At the r²SCAN+rVV10 level, the reaction Si-O + NH3 → Si-NH2 + H-O of one molecule with one Si-O bond in Al2SiO5 glass (at a single typical bond 1.57 Å long, where the attacked silicon has 4 Si–O bonds and the leaving oxygen has 1 O–Si and 1 O–Al bonds 162° apart) (remark: a learned potential made the glass; other bonds change too; the attacked bond doesn't fully break) shows a zero-point correction to the transition-state energy (relative to the free gas and the empty glass) of 0.05 eV and a zero-point correction to the reaction energy (from the free gas and the empty glass) of 0.14 eV.

At the r²SCAN+rVV10 level, H2 adsorbate on a hydroxylated TiO2(001) anatase surface with a terminal OH coverage of 4.7 per nm² (molecularly adsorbed at 0.78 per nm²) (remark: the real surface's reconstruction is left out) shows a net Bader charge on the adsorbate of 0.01 e and a vacuum level shift on adsorption of 0.00 eV.

According to harmonic transition-state theory on rev-vdW-DF2, the reaction Al(N(CH3)2)(acac)* → Al(acac)* + N(CH3)2* on Al/Co-terminated CoAl(110) (acac: acetylacetonate) (remark: this method missed its lab check on barriers) has a log10 of the forward rate constant in s⁻¹ (200 °C) of 3.7, a log10 of the forward rate constant in s⁻¹ (300 °C) of 5.2, a log10 of the forward rate constant in s⁻¹ (400 °C) of 6.4 and a log10 of the backward rate constant in s⁻¹ (300 °C, per site at unit coverages) of 8.4.

At the r²SCAN with HSE06 band edges level, Na on Ga's site in GaAl7N8 (space group Cm) (an ordered alloy, in the growth that favours it most, with chemical potentials relative to the elements of -0.15 eV for Na and -0.27 eV for Ga) (remark: not checked against measurements) shows a formation energy with Fermi level at valence band top (charge -2) of 9.05 eV and a formation energy with Fermi level in mid gap of 3.82 eV.

According to ωB97X-D3(BJ), gaseous BMe2(NMe3) (name: dimethyl(trimethylamine)boron) has a B-C distance (center to ligand) of 1.602 Å, a B-N distance of 1.661 Å, a C-B-C angle of 118 degrees and a C-B-N angle of 112 degrees.

According to transition-state theory on HSE06-D3(BJ)//r²SCAN+rVV10 with a ωB97M-V cluster correction, the etch step (*O)2SiF2 + CHF3(g) → (*O)SiF3 + *OCHF2 (CHF3 breaking the Si-O back bond) on α-quartz SiO2(0001) with a geminal silanol density of 9.7 nm⁻² (computational cell spanning 1.44 nm² in the surface plane) (remark: r2SCAN+rVV10 missed its lab check on barriers) has a log10 of the rate of crossing the barrier in s⁻¹ (from the gas at 1 Torr, per free site, 25 °C) of -48.0, a log10 of the rate of crossing the barrier in s⁻¹ (from the gas at 1 Torr, per free site, 250 °C) of -27.3, a log10 of the rate of crossing the barrier in s⁻¹ (from the gas at 1 Torr, per free site, 600 °C) of -16.1, a log10 of the rate constant of crossing the barrier in s⁻¹ (from the adsorbed state, 25 °C) of -41.9, a log10 of the rate constant of crossing the barrier in s⁻¹ (from the adsorbed state, 250 °C) of -19.6 and a log10 of the rate constant of crossing the barrier in s⁻¹ (from the adsorbed state, 600 °C) of -7.7.

According to rev-vdW-DF2, MoO2I/Mo3Si(110) (Si-terminated) (remark: this method missed its lab check on binding energies) has a harmonic free energy of adsorption at 10 Pa (200 °C) of -3.19 eV, a harmonic free energy of adsorption at 10 Pa (300 °C) of -2.88 eV and a harmonic free energy of adsorption at 10 Pa (400 °C) of -2.57 eV.

According to HSE06 on r²SCAN geometries, an O atom (bonded to 3 Ga at 1.87 to 1.98 Å) in In-Ga-O in the amorphous phase (In:Ga at. ratio 1:5) (defect-free, melt-quenched sample 2) (remark: such values missed their lab check; a learned potential made the glass) has a quadrupole coupling C_Q of ¹⁷O of 4.92 MHz.

At the RPBE//r²SCAN+rVV10 level, the reaction PH3(g) → PH2* + H* (dissociative adsorption) at the two atoms of one dimer (bare Ge and bare Ge) on clean Ge/Si(001)-(2×1) surface with three Ge layers on top (cell cross-section 2.36 nm² parallel to the surface) (remark: r2SCAN+rVV10 missed its lab check on barriers) shows an activation barrier (from the adsorbed state) of 0.95 eV, a transition-state energy (relative to the separated reactants) of 0.57 eV and a reverse barrier of 1.33 eV.

At the r²SCAN+rVV10 level, Al0.75Sc0.25N, layered hexagonal, buckling suppressed by constraint, In dopant on 12.5% of cation sites (cell and ions relaxed to zero stress, single Al30Sc12In6N48 SQS cell) shows an effective coordination number of Al of 4.4, a mean bond length of Al of 1.974 Å, an effective coordination number of In of 4.8, a mean bond length of In of 2.170 Å, an effective coordination number of Sc of 4.8 and a mean bond length of Sc of 2.118 Å.

According to optB88-vdW//rev-vdW-DF2, *AlH2(CH3) → *AlH(CH3) + *H on Al3Ta(110) (Al-terminated) (remark: this method puts whole depositions too far uphill) has a reaction energy (each species adsorbed separately) of 0.73 eV.

According to HSE06 on r²SCAN geometries, a Ga atom (bonded to 4 O; 3.08 Å from the defect) at interstitial H (charge -1; as a hydroxyl; nearest metals Zn at 2.3 Å, Ga at 2.4 Å, Zn at 2.9 Å, In at 2.9 Å and Ga at 3.0 Å) in amorphous In-Ga-Zn oxide (In:Ga:Zn = 1:2:1) (remark: such values missed their lab check; a learned potential made the glass; metals trap two of the electrons, and in HSE06 such forms are almost never as stable as charge +1; includes a lasting rearrangement of the glass) has a quadrupole coupling C_Q of ⁷¹Ga of -18.5 MHz.

At the HSE06 (partly with r²SCAN force constants) + T-matrix and Boltzmann transport level, a substitutional Mo impurity at the Si site in 3C-silicon carbide (space group F-43m) (charge state 0, 2 unpaired spins, defect concentration 1e20 cm⁻³, at 300 K in the relaxation time approximation) (remark: the same calculation in r2SCAN missed its lab check; leaves out scattering by the defect's spin or reorientation; may not be converged in the phonon mesh; from a small supercell, whose images affect the defect strongly) shows a phonon frequency (below which 50% of the heat is carried) of 2.7 THz and a phonon mean free path (below which 50% of the heat is carried) of 680 nm.

At the r²SCAN+rVV10 level, wz-Al0.75Sc0.25N alloyed with P at an anion fraction of 8.33% (zero stress, single Al36Sc12P4N44 SQS, lowest-energy unconstrained switching path found, 48 f.u. reversed) (remark: not checked against measurements) shows a switching barrier of 71.7 meV per formula unit.

At the r²SCAN+rVV10//rev-vdW-DF2 level, Ru(cyclo[CH2CHCHCHCHCH])(ads) on ruthenium (10-11) (remark: the same calculation in rev-vdW-DF2 missed its lab check) shows a formation energy (against Ru(s), CH4(g) and H2(g)) of 5.31 eV.

At the RPBE level, the Σ21[-111](541) symmetrical tilt grain boundary in face-centered cubic silver (remark: not checked against measurements; may depend on the cell's size) shows a work of separation of 0.96 J/m².

According to r²SCAN with semicore states, an In atom (bonded to 5 O at 2.02 to 2.25 Å) in amorphous In-Ga-Zn oxide (In:Ga:Zn = 4:1:1) (defect-free, quenched sample 2) (remark: such values missed their lab check, which had only other elements; a learned potential made the glass) has a quadrupole coupling C_Q of ¹¹⁵In of -216 MHz.

At the RPBE//rev-vdW-DF2 level, the decomposition of chemisorbed or physisorbed SiClI3 to surface-bound SiI3 and Cl on Co/Si-terminated CoSi(100) (remark: an adsorbate has partly split) shows an activation barrier from the adsorbed reactant of 1.00 eV.

At the RPBE ΔSCF on r²SCAN+rVV10 geometries level, an N atom (bonded to H and 2 C, and to Al of the surface) of intact adsorbed pyrrole on bare RuAl(110) surface (adsorbed at an areal density of 1.00/nm²) (remark: not checked against measurements) shows a core-level N 1s binding-energy shift (relative to N bonded to H and 2 C in gaseous pyrrole, after adding the adsorbate-free surface's work function) of -1.87 eV.

According to PBE0-D3(BJ), the gas-phase reaction Ni(CO)3(PF3) → Ni(CO)2(PF3) + CO has a Ni-C distance to the leaving ligand in the reactant of 1.799 Å, a total Wiberg-Mayer bond order to the leaving ligand of 0.60, a relaxed force constant of the bond that breaks of 234 N/m, a Bader charge on the leaving ligand in the reactant of -0.12 e and an electronic dissociation energy to unrelaxed fragments of 174 kJ/mol.

At the r²SCAN-D4/SMD//B3LYP-D4 level, water attack on cluster-modeled SiGe (GeH(GeH3)(SiH3)-SiH3) with Ge-Si bond rupture in aqueous solution (direct mechanism in pure water, no adduct, 3 extra explicit H2O) (remark: this method missed its lab check; in ωB97M-V/SMD it lies below a neighboring minimum, so is no barrier from that side) shows a Gibbs energy of the second transition state relative to the separated reactants (2 H transfers, 25 °C) of 182.3 kJ/mol.

At the HSE level, the Ta interstitial in cubic boron arsenide (space group F-43m) (remark: a lower state may be missing; a charge may not be stable; this method missed its lab check) shows a highest stable charge of 2 e.

According to PBE0-D3(BJ)//ωB97X-D3(BJ), the gas-phase dissociative electron attachment e⁻ + As(vinyl) → As⁻ + C2H3 (remark: not checked against measurements) has a thermochemical threshold energy at 0 K of 2.13 eV.

At the transition-state theory on r²SCAN+rVV10 (no better than guessing on published processes) level, the initial uptake of tetrakis(tert-butoxo)hafnium after the inhibitor trimethoxy(propyl)silane (100 Pa; a layer with a one-molecule gap in each cell wherever it stays) on bare Cu(111) versus amorphous HfO2 with 6.7 OH per nm² (precursor at 10 Pa) (remark: this method missed its lab check on sticking probabilities; first steps on ideal surfaces, not a film's selectivity; one patch of a glass that a learned potential made; this approach missed its lab check on selectivity) shows a log10 of the uptake rate on Cu(111) over that on HfO2 (150 °C) of 12.6.

According to r²SCAN, an O atom (bonded to 3 Ga; 3.11 Å from the defect) at an O vacancy holding one H (charge +1; as H on metal; the missing O was bonded to 3 Ga; nearest metals Ga at 1.8 Å, Ga at 1.8 Å, Ga at 2.6 Å, Ga at 3.1 Å and Ga at 3.4 Å) in Ga2O3 in the amorphous phase (remark: such values missed their lab check; a learned potential made the glass; the sign means little, as η is near 1) has a quadrupole coupling C_Q of ¹⁷O of 6.14 MHz and a field-gradient asymmetry η of 0.97.

According to r²SCAN, low-density a-InGaZnO4 (4.75 g/cm³) with interstitial H (q = -1, d(H–Ga) = 1.55 Å, d_min(H···O) = 2.55 Å) (remark: a learned potential made the glass; this method's wavenumbers just missed their lab check) has a highest harmonic wavenumber of H of 1915 cm-1 and a Bader charge of H of -0.37 e.

According to r²SCAN, zinc blende GaN with Sc on 50% of the cation sites (stress-free, one quasi-random Ga24Sc24N48 cell) has a lattice constant a of 4.687 Å.

According to transition-state theory on r²SCAN+rVV10, the reaction BuNH2 → C4H10N* + H* (by C-H scission, with the H going to the surface's N; BuNH2 = butylamine) on bare TiN(100) surface (1.16 nm² supercell, gas pressure 10 Pa) (remark: this method missed its lab check on sticking probabilities; with estimated vibrations) has a log10 of the prefactor of the reaction from the adsorbed state in s⁻¹ (250 °C) of 12.7 and a log10 of the rate constant of the reaction from the adsorbed state in s⁻¹ (250 °C) of 1.2.

According to PBE0-D3(BJ), the gas-phase reaction SiMe(OMe)3 + NH3 → SiMe(NH2)(OMe)2 + MeOH (remark: not checked against measurements) has a reaction enthalpy at 298 K of 44.8 kJ/mol and a reaction entropy at 298 K and 1 bar of 21 J/(mol K).

At the r²SCAN-D4/SMD//B3LYP-D4 level, H3O⁺-assisted hydrolysis of Si(OH)2F–OSiH3 (a cluster mimicking SiO2) at the Si–O bond in water (6 additional explicit H₂O, etchant at 1 mol L⁻¹, associative reaction path) (remark: this method missed its lab check; the change with temperature is unreliable; probably too high, as the hydronium must stay beside the bond) shows a log10 of the Eyring rate per bond in s⁻¹ (80 °C, 1 mol/L of etchant) of 2.3 and a log10 of the Eyring rate per bond in s⁻¹ (160 °C, 1 mol/L of etchant) of 2.2.

At the r²SCAN+rVV10 level, the reaction C2H5S2* + H* → ethanedithiol at a full inhibitor layer of 1,2-ethanedithiol (bound by ethanedithiol + NH2* → C2H5S2* + NH3; 3.4 per nm²) on non-crystalline Si3N4 with 4.3 surface NH2 and 4.3 surface NH per square nanometer (cell footprint 1.16 nm²) (remark: this method missed its lab check on layers' densities and losses; its edge-sharing tetrahedra may be unusually reactive; one patch of a glass that a learned potential made; the reference surface relaxed to a lower form; the slab has a lower form) shows a reaction energy (to the separated products) of 3.52 eV.

At the scalar-relativistic Hartree-Fock level, an isolated Ar⁰–Au⁰ atom pair (ΔE = E_pair − ΣE_atom, lowest electronic state identified) (remark: not checked against measurements) shows an interaction energy (1.3 Å apart) of 44.81 eV, an interaction energy (1.4 Å apart) of 30.14 eV, an interaction energy (1.5 Å apart) of 20.30 eV, an interaction energy (1.6 Å apart) of 13.72 eV, an interaction energy (1.8 Å apart) of 6.432 eV and an interaction energy (2 Å apart) of 3.212 eV.